Computed values

ordered Cd0.75Zn0.25Te (Amm2), uniaxial [100] strain of -1.5% / PBE0-1/3 / calculated minimum direct band gap 2.707 eV / strain-induced change in total energy 1.119 meV/atom / tension-positive uniaxial stress -0.718 GPa
CsRbMg2P2 (P4mm) / DD-r2SCANH / calculated minimum direct band gap 2.746 eV
MgSbS2Br (C2/m) / LDA / calculated minimum direct band gap 1.744 eV
AlBN2 (R3m) / SCAN0 / calculated minimum direct band gap 6.510 eV